* α-cristobalite SiO2(101) with 4.9 single silanols per nm², band of the O-H stretch of weakly hydrogen-bonded OH bonded to Si (the higher in wavenumber of 2 such; 2 modes per cell) at the reacting site before the step Hf-O-H* + HfCl4 → Hf-O-HfCl3* + HCl (earlier: HfCl4 binds at O-H and loses Cl as HCl, then H2O replaces the grafted group's Cl with OH, releasing HCl (three times)), 1.6 nm² cell: DFT-PBEsol average length of the bonds undergoing the stretching vibration 0.978 angstrom